Calculated properties

wurtzite GaN, +2.4% biaxial strain in the (11-20) plane by PBE -> a-axis length 3.267 Å, c-axis length 5.370 Å, crystal density 5.705 g/cm^3, ⟨dNN⟩ 1.982 Å, minimum distance from Ga to its nearest neighbors 1.982 Å, d_max from Ga to its first coordination shell 2.012 Å [observed: unstrained GaN (wurtzite, P63mc): density = 6.095 g/cm³ (300 K); unstrained GaN (α, P63mc): a = 3.189, c = 5.184 Å]
ordered GaTe₀.₆S₀.₄ (I4/mmm), at 1 GPa by PBE+D3(BJ) -> a-axis length 3.949 Å, c-axis length 28.08 Å, crystal density 6.035 g/cm^3, ⟨dNN⟩ 2.642 Å, minimum distance from Te to its nearest neighbors 2.792 Å, d_max from Te to its first coordination shell 2.834 Å
Ag3PO4 (C2/c) by PBE -> a-axis length 10.26 Å, lattice parameter b 4.999 Å, c-axis length 10.08 Å, crystal density 6.009 g/cm^3, ⟨dNN⟩ 1.827 Å, angle between the a and c axes of the conventional cell 116.5 ° [observed: Ag3PO4 (cubic, P-43n): density = 6.37 g/cm³ (298 K)]
MnBa₃Si₃ (Cmce) by PBE -> a-axis length 19.04 Å, lattice parameter b 7.114 Å, c-axis length 13.07 Å
ordered Ge₀.₅Si₀.₅O₂ (P2₁), -1.5% biaxial strain in the (001) plane by PBE -> a-axis length 5.003 Å, lattice parameter b 5.039 Å, c-axis length 7.164 Å, crystal density 3.029 g/cm^3, ⟨dNN⟩ 1.673 Å, minimum distance from Ge to its nearest neighbors 1.754 Å
GaInAsSb (Pm) by PBEsol -> a-axis length 7.473 Å, lattice parameter b 4.316 Å, c-axis length 10.57 Å, crystal density 5.570 g/cm^3, ⟨dNN⟩ 2.558 Å, angle between the a and c axes of the conventional cell 90.01 °
NbFeBa₂O₆ (P4/mmm) by PBEsol (remark: not the ground state) -> a-axis length 3.993 Å, c-axis length 8.261 Å, crystal density 6.548 g/cm^3, ⟨dNN⟩ 2.138 Å
ZnCdCaS₃ (P3m1), +2% biaxial strain in the (0001) plane by PBE -> a-axis length 4.227 Å, c-axis length 10.19 Å, crystal density 3.306 g/cm^3, ⟨dNN⟩ 2.498 Å, minimum distance from Cd to its nearest neighbors 2.559 Å, d_max from Cd to its first coordination shell 2.577 Å
Hf3TiS8 (I-42m), at 9 GPa by PBEsol -> a-axis length 5.956 Å, c-axis length 12.27 Å, crystal density 6.409 g/cm^3, ⟨dNN⟩ 2.391 Å, minimum distance from Hf to its nearest neighbors 2.448 Å, d_max from Hf to its first coordination shell 2.585 Å
Nb₅TaTiN₇ (I4mm) by PBE -> a-axis length 3.092 Å, c-axis length 31.17 Å, crystal density 8.821 g/cm^3, ⟨dNN⟩ 2.168 Å, minimum distance from Ti to its nearest neighbors 2.066 Å, d_max from Ti to its first coordination shell 2.186 Å
AlCoRuTa (P4mm), +0.75% biaxial strain in the (001) plane by PBEsol -> a-axis length 3.090 Å, c-axis length 5.765 Å, crystal density 11.10 g/cm^3, ⟨dNN⟩ 2.597 Å, minimum distance from Co to its nearest neighbors 2.585 Å, d_max from Co to its first coordination shell 3.090 Å
NiPdCoMn (Pmm2), +3% biaxial strain in the (001) plane by PBEsol -> a-axis length 2.715 Å, lattice parameter b 3.664 Å, c-axis length 5.104 Å, crystal density 9.126 g/cm^3, ⟨dNN⟩ 2.447 Å, minimum distance from Mn to its nearest neighbors 2.404 Å
CdCl₂ (R3̄m) by PBE+D3(BJ) -> a-axis length 3.856 Å, c-axis length 17.57 Å, crystal density 4.034 g/cm^3, ⟨dNN⟩ 2.652 Å [observed: a = 3.854 Å (CdCl2 type), density = 4.08 g/cm³]
TiSi2O6 (C222), -1.2% biaxial strain in the (100) plane by LDA -> a-axis length 5.187 Å, lattice parameter b 9.256 Å, c-axis length 5.729 Å, crystal density 2.415 g/cm^3, ⟨dNN⟩ 1.630 Å, minimum distance from O to its nearest neighbors 1.608 Å
PbSi₂C₃ (P3m1) by PBEsol -> a-axis length 3.282 Å, c-axis length 8.171 Å, crystal density 6.521 g/cm^3, ⟨dNN⟩ 1.926 Å
ZnGeSn₂N₄ (I4̄), -2.4% biaxial strain in the (001) plane by PBEsol -> a-axis length 4.838 Å, c-axis length 9.430 Å, crystal density 6.491 g/cm^3, ⟨dNN⟩ 1.987 Å, minimum distance from Sn to its nearest neighbors 2.111 Å, d_max from Sn to its first coordination shell 2.276 Å